{"compound": "alpha-TiY2O5", "system": "oxygen vacancy", "method": "the study of a defect (r2SCAN, against HSE06's band edges)", "mid-gap formation energy of an O vacancy at the oxygen-poor limit [eV]": -1.46}